amorphous InGaZnO4 of low density (5.53 g/cm³), Zn atom (neighbours O at 1.98, 2.03, 2.05 and 2.09 Å; H at 1.78 Å; nearest metal Zn at 2.85 Å; 1.78 Å from the defect) at interstitial H (charge 0; as H on metal; nearest metals Zn at 1.8 Å, In at 2.2 Å, In at 3.0 Å, Zn at 3.1 Å and Zn at 3.3 Å) / LAK on r²SCAN geometries (remark: a learned potential made the glass; the structure isn't a minimum in HSE06; the isotropic part lacks core polarization; this form is never the stable one in HSE06) / isotropic value of the ⁶⁷Zn hyperfine A tensor: -42.5 MHz / zinc-67 principal hyperfine parameter A of smallest magnitude: -33.1 MHz / intermediate-magnitude ⁶⁷Zn A-tensor principal component: -39.7 MHz / zinc-67 principal hyperfine parameter A of largest magnitude: -54.8 MHz
amorphous 1:1:4 indium-gallium-zinc oxide, Zn atom (neighbours O at 1.95, 2.10, 2.15, 2.16 and 2.19 Å; nearest metal Zn at 2.67 Å; 4.4 Å from the defect) at interstitial H (charge 0; as H on metal; nearest metals Zn at 1.7 Å, Zn at 1.7 Å, Zn at 3.3 Å, Ga at 3.4 Å and In at 3.5 Å) / HSE06 on r²SCAN geometries (remark: a learned potential made the glass; the structure isn't a minimum in HSE06; the isotropic part lacks core polarization; this form is never the stable one in HSE06) / isotropic value of the ⁶⁷Zn hyperfine A tensor: -15.6 MHz / zinc-67 principal hyperfine parameter A of smallest magnitude: -14.6 MHz / intermediate-magnitude ⁶⁷Zn A-tensor principal component: -15.1 MHz / zinc-67 principal hyperfine parameter A of largest magnitude: -17.1 MHz
amorphous Ga-Zn oxide (Ga:Zn = 1:5), Zn atom (neighbours O at 1.85, 1.93 and 1.96 Å; nearest metal Ga at 2.73 Å; 2.16 Å from the defect) at an O vacancy (charge +1; the missing O was bonded to 4 Zn; nearest metals Zn at 1.8 Å, Zn at 2.0 Å, Zn at 2.2 Å, Zn at 2.7 Å and Zn at 3.6 Å) / HSE06 on r²SCAN geometries (remark: not checked against measurements; a learned potential made the glass; the isotropic part lacks core polarization; this form is never the stable one in HSE06) / isotropic value of the ⁶⁷Zn hyperfine A tensor: 16.3 MHz / zinc-67 principal hyperfine parameter A of smallest magnitude: 13.1 MHz / intermediate-magnitude ⁶⁷Zn A-tensor principal component: 14.9 MHz / zinc-67 principal hyperfine parameter A of largest magnitude: 21.1 MHz
amorphous 1:3:6 indium-gallium-zinc oxide, Zn atom (neighbours O at 1.89, 1.96 and 1.97 Å; nearest metal Zn at 2.58 Å; 1.96 Å from the defect) at an O vacancy holding one H (charge 0; as H on metal; the missing O was bonded to 4 Zn; nearest metals Zn at 2.0 Å, Zn at 2.0 Å, Zn at 2.0 Å, Zn at 2.2 Å and Zn at 3.2 Å) / LAK on r²SCAN geometries (remark: not checked against measurements; a learned potential made the glass; it may ionize in a larger cell; the isotropic part lacks core polarization; this form is never the stable one in HSE06) / isotropic value of the ⁶⁷Zn hyperfine A tensor: 268 MHz / zinc-67 principal hyperfine parameter A of smallest magnitude: 256 MHz / intermediate-magnitude ⁶⁷Zn A-tensor principal component: 259 MHz / zinc-67 principal hyperfine parameter A of largest magnitude: 288 MHz